| compound | theory | remark | E_a from the adsorbed reactant [eV] |
|---|---|---|---|
| the reaction CHOH* → HCO* + H* on Ru(0001) | RPBE//rev-vdW-DF2 | - | 0.77 |
| CH* → C* + H* on Mo(321) | rev-vdW-DF2 | this method missed its lab check | 0.76 |